Calculated properties

rev-vdW-DF2 on r2SCAN+rVV10 geometries gives the reaction Si-C + H2S → Si-SH + H-C of one molecule with one Si-C bond in amorphous Si42C10O64 cell representing H-free SiOC with 9 at.% C (single site chosen for low TS energy, bond length: 2.05 Å, attacked Si coordination: 2 O + 2 C, leaving C coordination: 4 Si, angles to the bond at that C: 100°, 101°, 113°) (remark: not checked against measurements; the glass is a bond-switching model) an energy of the pre-reaction complex relative to the gas-phase molecule and the bare glass of -0.45 eV.